Calculated properties

When ZnIn₂SeS₃ (Cm) is calculated with HSE, the formation energy per atom is -0.74 eV atom⁻¹. We ran GGA-PBEsol on HgTlCl (P4/nmm) and found that its formation energy per atom is -0.61 eV atom⁻¹. When Cu2CrS4 (P-42m) is calculated with optPBE-vdW, the formation energy per atom is -0.50 eV atom⁻¹. We ran PET-OMAD-S (machine-learned potential) on Cu₂ZrS₃ (C2/m) and found that its formation energy per atom is -0.93 eV atom⁻¹. We ran r²SCAN on MgCdZnS3 (Imm2) and found that its formation energy per atom is -1.13 eV atom⁻¹. We ran LDA on an atomically thin sheet of MoSeTe (Imm2) (1-layer) (remark: doubtful: it includes the strain energy of another functional's geometry) and found that its formation energy per atom is -0.44 eV atom⁻¹. When MgNb₂Ir₃ (P4/mmm) is calculated with r²SCAN+SOC (remark: doubtful: it includes the strain energy of another functional's geometry), the formation energy per atom is -0.54 eV atom⁻¹. When Ru₇Rh₅ (P6̄m2) is calculated with PET-OMat-S (machine-learned potential), the formation energy per atom is 0.00 eV atom⁻¹. We ran WC on LiBa2CuP2 (P-6m2) (remark: doubtful: it includes the strain energy of another functional's geometry) and found that its formation energy per atom is -0.89 eV atom⁻¹. We ran BEEF-vdW on Ba₂Cu₂Cd₂S₅ (C2/m) (remark: doubtful: it includes the strain energy of another functional's geometry) and found that its formation energy per atom is -1.12 eV atom⁻¹. When HfZrAl₃ (C2) is calculated with r²SCAN, the formation energy per atom is -0.53 eV atom⁻¹. When Ti₅Pd (Cmmm) is calculated with PET-OMat-S (machine-learned potential), the formation energy per atom is -0.19 eV atom⁻¹.